Computed values

compound & space group & case & functional & result \\
\hline
Ga1 N2 Sc1 & R-3m & on the lattice of ScAlN2 & DFT (LDA) & mean distance to the nearest neighbour 2.106 Å; mean distance from the Ga site to its 6 nearest neighbours 2.091 Å \\
C1 Si7 & P3m1 & +1.6% uniaxial strain along [11-20], other dimensions held & DFT (PBE) & mean distance to the nearest neighbour 2.195 Å; shortest distance from C to its first shell of neighbours 1.920 Å; longest distance from C to its first shell of neighbours 1.920 Å \\
Cu3 In2 Pd1 Sn2 & Pm & on the lattice of PdAg2Cu3Sn2 & DFT (PBE) & mean distance to the nearest neighbour 2.707 Å; mean distance from the In site to its 12 nearest neighbours 2.904 Å \\
O8 Si3 Ti1 & Immm & on the lattice of SnSi3O8 & DFT (PBE) & mean distance to the nearest neighbour 1.825 Å; mean distance from the Ti site to its 6 nearest neighbours 1.966 Å \\
Ir2 Nb1 O8 Ru1 & Imm2 & +1.5% shear strain between [100] and [010] & DFT (PBEsol) & mean distance to the nearest neighbour 1.971 Å; shortest distance from O to its first shell of neighbours 1.939 Å; longest distance from O to its first shell of neighbours 2.059 Å \\
Se1 Te1 Zr1 & - & two-dimensional (2D) nanosheet, -1.5% biaxial strain in its plane & DFT (PBEsol) & mean distance to the nearest neighbour 2.731 Å; height between the outermost atoms 3.444 Å; shortest distance from Te to its first shell of neighbours 2.898 Å; longest distance from Te to its first shell of neighbours 2.898 Å \\
GeSi2O6 & C2 & on the lattice of SnSi2O6 & DFT (PBE) & mean distance to the nearest neighbour 1.648 Å; mean distance from the Ge site to its 4 nearest neighbours 1.761 Å \\
Al5 As2 P2 Sb1 & Cm & on the lattice of Ga5P2As2Sb & DFT (PBEsol) & mean distance to the nearest neighbour 2.420 Å; mean distance from the Al site to its 4 nearest neighbours 2.456 Å \\